Simulation summary

## RhOSe (C2/c, monoclinic)
r²SCAN+rVV10 results
remark: the magnetic order is undecided
net magnetization: 0.09 μB per atom

## Y2Mn2O5 (yttrium manganese oxide) (Cm, monoclinic)
r²SCAN+U results
net magnetization: 0.00 μB per atom

## BaBe5P4 (I-4)
r2SCAN results
net magnetization: 0.00 μB per atom

## Te2S (Cm, monoclinic)
r²SCAN+rVV10 results
net magnetization: 0.00 μB per atom

## Cu5O4F (P21, monoclinic)
r2SCAN results
net magnetization: 0.00 μB per atom

## PbGe3Se4 (Pm-3m, cubic)
r²SCAN+rVV10 results
net magnetization: 0.00 μB per atom

## Ta3Fe2Si (tantalum iron silicide) (C2, monoclinic)
r2SCAN results
remark: the magnetic order is undecided
net magnetization: 0.23 μB per atom

## PdHf2O6 (palladium hafnium oxide) (Pnma, orthorhombic)
r2SCAN results
net magnetization: 0.00 μB per atom

## VSiF7 (P21/m, monoclinic)
r²SCAN+U+rVV10 results
remark: the magnetic order is undecided
net magnetization: 0.22 μB per atom

## AlVO4 (aluminum vanadium oxide) (I-4, tetragonal)
r2SCAN results
net magnetization: 0.00 μB per atom

## Ni5B3 (nickel boride) (Amm2, orthorhombic)
r2SCAN results
net magnetization: 0.00 μB per atom

## Na7In2IO10 (C2/m)
r2SCAN results
net magnetization: 0.00 μB per atom